DFT results

| formula | symmetry | case | method | remark | substitution energy [eV] |
|---|---|---|---|---|---|
| Cs2ZnP2Se6 | P-1 | As substituting for Se (site 1 of 6), 1 in 24 | DFT-r2SCAN | doubtful: it includes the strain energy of another functional's geometry | 1.79 |
| AgCu2PS4 | Pmn21 | Ti substituting for P, 1 in 4 | MACE-MPA-0 (machine-learned potential) | - | -2.80 |
| Cd$_3$Zn$_2$SeTe$_4$ | F222 | Br$_\text{Te}$ (next to 2 Cd and 2 Zn), 1 in 12 | DFT-r2SCAN | - | 0.78 |
| ZrIrPtZn | I$\bar{4}$m2 | Hf$_\text{Zr}$, 1 in 8 | DFT-PBEsol | - | -0.20 |
| La$_2$AsSb | R$\bar{3}$m | Bi$_\text{Sb}$, 1 in 7 | DFT-r2SCAN | - | 0.47 |
| GeSe$_2$ | I$\bar{4}$2d | S$_\text{Se}$, 1 in 32 | SevenNet-l3i5 (machine-learned potential) | - | -0.05 |
| Ba$_2$SrCa | P4mm | Cs$_\text{Ba}$ (next to 8 Ba, 4 Ca and 2 Sr), 1 in 16 | r²SCAN+SOC | doubtful: it includes the strain energy of another functional's geometry | 0.74 |
| La$_3$Au$_3$Sb$_4$ | I$\bar{4}$3d | P$_\text{Sb}$, 1 in 16 | DFT-r2SCAN | - | 0.53 |
| LaYIn$_6$ | P4/mmm | Tl$_\text{In}$ (next to 8 In, 2 La and 2 Y), 1 in 24 | DFT-r2SCAN | - | 0.29 |
| Ga$_3$Al$_2$P$_3$Sb$_2$ | Cm | As$_\text{P}$ (site 2 of 2), 1 in 9 | GAM | doubtful: it includes the strain energy of another functional's geometry | 0.14 |
| B2 IrAl | - | Pd$_\text{Ir}$, 1 in 16 | DFT-r2SCAN | - | 0.67 |
| SnGe | P$\bar{1}$ | In$_\text{Sn}$ (site 2 of 3), 1 in 12 | DFT-r2SCAN | - | 0.24 |
| LuMn$_6$Sn$_6$ | P6/mmm | Pb$_\text{Sn}$ (site 2 of 3), 1 in 18 | DFT-PBEsol | - | 0.90 |
| InAsS | P21/m | Cd substituting for In, 1 in 8 | MS-PBEl | doubtful: it includes the strain energy of another functional's geometry | 0.16 |
| nevskite (BiSe) | P-3m1 | V substituting for Bi (site 1 of 3), 1 in 18 | r²SCAN+rVV10 | doubtful: it includes the strain energy of another functional's geometry | -0.74 |
| MgPt$_3$O$_6$ | Cmmm | Li$_\text{Mg}$, 1 in 4 | PET-OMat-S (machine-learned potential) | - | 2.11 |